Computed values

NaLa2TaO6 (space group R3), neutral La-site vacancy (site 1 of 2), periodic cell with 30 atoms
functional: B3PW91
net spin magnetisation per cell: 3 μ_B

InGa4NAs4 (space group Cm), (010) surface, 7.8 Å film
functional: HSE06
calculated VBM–CBM gap: 1.77 eV

Zn4As2Se (space group Cmcm)
functional: B1WC
calculated width of the largest electronic gap close to EF: 1.031 eV
calculated HOMO-LUMO gap: 1.031 eV

Sc3AlO (space group Pmmm)
functional: r²SCAN
K0: 98 GPa

marcasite-type ruthenium dinitride(100), 4.1 Å thick
functional: HSE06
calculated VBM–CBM gap: 0.00 eV

SrCaRhGa, (11-20)-cut slab, around 11 Å in thickness, indices relative to the ordered structure's axes, outermost Ga exchanged for Sn
functional: PBEsol
mean density of states in a window of roughly ±0.2 eV centred on EF: 0.869 states/eV per atom

CaMgLa2 (space group P4mm), neutral O interstitial, 32-atom cell, from the pure elements
functional: MACE-MPA-0 (machine-learned potential)
formation enthalpy: -5.41 eV

Ni4AuGa3 (space group P4/mmm), neutral Ga-site vacancy (site 3 of 3), periodic cell with 32 atoms
functional: r²SCAN+rVV10
mean density of states in a window of roughly ±0.4 eV centred on EF: 0.473 states/eV per atom

LuRhSn (space group P31m), neutral Lu-on-Rh antisite defect (next to 6 Lu and 3 Sn), periodic cell with 27 atoms
functional: r²SCAN+SOC
mean density of states in a window of roughly ±0.4 eV centred on EF: 0.459 states/eV per atom

RuPtNi2Al4 (space group P4mm), neutral Ru-site vacancy, periodic cell with 32 atoms
functional: HISS
mean density of states in a window of roughly ±0.4 eV centred on EF: 0.285 states/eV per atom

MgLaSb2 (space group P4/nmm), neutral Sb-site vacancy (4-fold site), 32-atom cell, μi = μi(pure element)
functional: SCAN+rVV10
remark: doubtful: it includes the strain energy of another functional's geometry
formation enthalpy: 2.80 eV

Mn2Co3Ge (space group P-3m1), Sb substituting for Ge, 1 out of 6
functional: r²SCAN
mean density of states in a window of roughly ±0.4 eV centred on EF: 0.501 states/eV per atom
DOS spin polarization near EF: 57.39 %
net spin magnetisation per cell: 55.07 μ_B
largest atomic spin magnetic moment: 3.266 μ_B

C11b Cr2Al, Zr substituting for Al, 1 out of 9
functional: PBEsol
mean density of states in a window of roughly ±0.4 eV centred on EF: 0.795 states/eV per atom

Sc5Al3(100) (space group I4/mmm), 8.7 Å thick
functional: LDA
remark: doubtful: it includes the strain energy of another functional's geometry
surface energy: 1.44 J m-2

TlCdSb (space group Pnma)
functional: HSE06
mean density of states in a window of roughly ±0.4 eV centred on EF: 0.075 states/eV per atom

Li2Tl (space group Cmcm), Ag substituting for Tl, 1 out of 12
functional: HSE06
substitution energy: 0.34 eV